Simulation summary

Fe14ZnGe in Cmmm, neutral Fe vacancy (site 6 of 6), 32-atom cell by vdW-DF-C09 => density of states within about 0.4 eV of the Fermi level 0.934 states/eV per atom, spin polarisation near the Fermi level -17.53 %, net spin moment of the cell 63.09 μB, largest spin moment on one atom 2.554 μB
Nb3Se4 (niobium selenide) in P63/m, point defect Te_Se (6-fold site), on 1 of 24 sublattice sites by HSEsol => density of states within about 0.4 eV of the Fermi level 0.290 states/eV per atom
CaMnFeGe2 (calcium manganese iron germanide) in I-4m2, neutral point defect H_i, simulation box of 25 atoms by r2SCAN => density of states within about 0.4 eV of the Fermi level 0.555 states/eV per atom, spin polarisation near the Fermi level -15.55 %, net spin moment of the cell 29.46 μB, largest spin moment on one atom 3.588 μB
GeSi9C2 in Pmm2, point defect Pb_Si (site 2 of 9), on 1 of 36 sublattice sites by r²SCAN+SOC => density of states within about 0.4 eV of the Fermi level 0.056 states/eV per atom
Sc-Pd-Cu-Ga compound ScPd4CuGa2 in P4/mmm by PBEsol => density of states within about 0.4 eV of the Fermi level 0.489 states/eV per atom
W2Al5 in P4/mbm by r2SCAN => density of states within about 0.4 eV of the Fermi level 0.410 states/eV per atom
Ti6Ga2N (titanium gallium nitride) in P4/mmm, neutral point defect V_Ga, simulation box of 36 atoms by v2-sregTM => density of states within about 0.4 eV of the Fermi level 1.006 states/eV per atom
Sc3ZnAl3Si2 (scandium zinc aluminum silicide) in P-62m, point defect Au_Zn, with 16.7% gold by r2SCAN => density of states within about 0.4 eV of the Fermi level 0.454 states/eV per atom
Mn-Co-Ga compound MnCoGa2 in I4/mmm, neutral point defect V_Mn, simulation box of 32 atoms by PBEsol => density of states within about 0.4 eV of the Fermi level 0.665 states/eV per atom, spin polarisation near the Fermi level -2.02 %, net spin moment of the cell 2.454 μB, largest spin moment on one atom 2.874 μB
HfTaV2Ge2 (hafnium tantalum vanadium germanide) in P4mm, point defect Sc_Hf, on 1 of 4 sublattice sites by LDA => density of states within about 0.4 eV of the Fermi level 0.492 states/eV per atom
Fe-Mn-Al compound FeMnAl2 in P4/mmm, neutral point defect Fe_Mn, simulation box of 32 atoms by PBEsol => density of states within about 0.4 eV of the Fermi level 0.920 states/eV per atom, spin polarisation near the Fermi level -45.24 %, net spin moment of the cell 18.75 μB, largest spin moment on one atom 2.228 μB
Sr-Pd-Zn compound Sr6PdZn in P-31c, point defect Ag_Pd, on 1 of 4 sublattice sites by LDA => density of states within about 0.4 eV of the Fermi level 0.976 states/eV per atom
CuAl2-type Ta2Ni, point defect Ge_Ni, with 25% germanium by r2SCAN => density of states within about 0.4 eV of the Fermi level 0.739 states/eV per atom
Ca3LaPt8 in Cm, Sr substituting for Ca (next to 4 Ca and 12 Pt), 1 in 9 by TM => density of states within about 0.4 eV of the Fermi level 0.597 states/eV per atom
Zr3TiSb2As2 in P3m1, neutral point defect Sb_Ti, simulation box of 32 atoms by r²SCAN+SOC => density of states within about 0.4 eV of the Fermi level 0.396 states/eV per atom
Cr4AgZnSe8 in I-4m2 by r²SCAN+rVV10 => density of states within about 0.4 eV of the Fermi level 0.301 states/eV per atom, spin polarisation near the Fermi level 49.23 %, largest spin moment on one atom 3.025 μB
Ba-Mg-In-Ga compound Ba2Mg4InGa3 in P-4m2 by PBEsol => density of states within about 0.4 eV of the Fermi level 0.648 states/eV per atom
SrNi2Ga2 in Cmme by PBEsol => density of states within about 0.4 eV of the Fermi level 0.610 states/eV per atom
Y8SbB18 in C2/c, large pair separation by rMS-RPBEl => density of states within about 0.4 eV of the Fermi level 0.263 states/eV per atom
HfSnSe2Te2 in P-3m1, neutral Te-on-Sn antisite, 24-atom cell by rVV10 => density of states within about 0.4 eV of the Fermi level 0.230 states/eV per atom
ScCoFeSi2 in I-4m2 by LDA => density of states within about 0.4 eV of the Fermi level 0.637 states/eV per atom
Hf-Pt-Al compound HfPt5Al in P4/mmm, neutral point defect Pt_Hf, simulation box of 28 atoms by r²SCAN+SOC => density of states within about 0.4 eV of the Fermi level 0.520 states/eV per atom
Sc-Cu-Sn compound ScCu4Sn in F-43m, point defect Co_Cu, on 1 of 16 sublattice sites by PBEsol => density of states within about 0.4 eV of the Fermi level 0.482 states/eV per atom
Sc-Zr-Co compound Sc3ZrCo8 in R3m, neutral point defect V_Sc (next to 12 Co, 3 Sc and 1 Zr), simulation box of 36 atoms by PBEsol (remark: doubtful: the cells may be in different spin or electronic states, so their differences needn't come from the stated change) => density of states within about 0.4 eV of the Fermi level 1.304 states/eV per atom